Calculated properties

With r2SCAN, we obtain for Mg2SiTe3Se (Cm) a highest zone-centre vibration of the computed cell of 393.9 cm⁻¹ and an energy of mixing from Mg2SiSe4 and Mg2SiTe4 in the I-42m structure of 8.210 meV/atom.
With PBEsol, we obtain for Nb2Ni (C2/m) (remark: doubtful: the cells may differ in a second way, such as a distortion that only some of them made, so their differences needn't come from the stated change) a highest zone-centre vibration of the computed cell of 262.4 cm⁻¹.
Calculations on Cd3Sc3As3Se2S (Cm) with r2SCAN yield a highest zone-centre vibration of the computed cell of 322.7 cm⁻¹ and an energy of mixing from CdScAsS and CdScAsSe in the R3m structure of -0.079 meV/atom.
With PBEsol, we obtain for CdSiN2 (I-42d) a highest zone-centre vibration of the computed cell of 894.9 cm⁻¹.